At the r2SCAN+U level, Li3Mn2Fe3O8 (R-3m) shows an E_f of -1.92 eV atom⁻¹.